Simulation summary

* Si: silicon with 1 As added and 3 Si removed, in charge state −2, structure b84e03: PBEsol ΔE vs. initial structure -0.51 eV